Computed values

Compound; Symmetry; Functional; Refractive index n (λ → ∞); High-frequency dielectric constant ε∞; Refractive index n (λ = 589 nm); Long-wavelength refractive-index anisotropy; Birefringence (λ = 589 nm); Abbe number Vd
monoclinic K2ThSeS2; No. 12; r2SCAN+rVV10 shifted to the HSE06 gap; 2.12; 4.51; 2.22; 0.087; 0.111; 15